RbSnSb (rubidium tin antimonide) in P3m1 by PET-OMAD-S (machine-learned potential) => shear modulus (Hill average) 11.61 GPa, Young's modulus (Hill average) 30.23 GPa, elastic constant C11 44.97 GPa, elastic constant C12 21.03 GPa, elastic constant C13 16.41 GPa, elastic constant C33 34.20 GPa
Li2TlAlSe2S2 in C2 by MACE-MPA-0 (machine-learned potential) => shear modulus (Hill average) 17.36 GPa, Young's modulus (Hill average) 44.72 GPa, Poisson's ratio (Hill average) 0.288, longitudinal speed of sound in a polycrystal 3.777 km/s, transverse speed of sound in a polycrystal 2.063 km/s, elastic Debye temperature 238.2 K
Al6P3AsSb2 in P3m1 by PBEsol => shear modulus (Hill average) 37.42 GPa, Young's modulus (Hill average) 95.28 GPa, elastic constant C11 126.2 GPa, elastic constant C12 43.92 GPa, elastic constant C13 37.50 GPa
ScWV4 intermetallic in F-43m by PBEsol => shear modulus (Hill average) 18.39 GPa, Young's modulus (Hill average) 53.34 GPa, elastic constant C11 197.6 GPa, elastic constant C12 168.4 GPa, elastic constant C44 21.46 GPa, Poisson's ratio (Hill average) 0.450